1. P diffusion along the Rh Σ5(001) twist GB (fcc): DFT-r2SCAN (remark: this method missed its lab check) activation energy for migration of the P–vacancy pair on Rh sites along [310] 0.88 eV, activation energy for migration of the P–vacancy pair on Rh sites along [-130] 0.88 eV, P interstitial(cy) migration barrier along [310] 1.12 eV